Simulation summary

[ωB97M-V without VV10//ωB97X-D3(BJ)] gaseous SnFCl3, name: trichlorofluorotin (remark: not checked against measurements): static electronic polarizability (αxx + αyy + αzz)/3 = 11.5 Å^3